activated complex in the gas-phase protolytic reaction TiCl₄ + (CH₃)₃CNH₂ → Ti((CH₃)₃CNH)Cl₃ + HCl, singlet path by ωB97X-D3(BJ) → Ti-Cl distance (breaking bond) 3.00 Å, Ti-Cl Mayer bond order (breaking bond) 0.32, H-N distance (breaking bond) 1.43 Å, H-N Mayer bond order (breaking bond) 0.24, Ti-N distance (forming bond) 1.93 Å, Ti-N Mayer bond order (forming bond) 0.94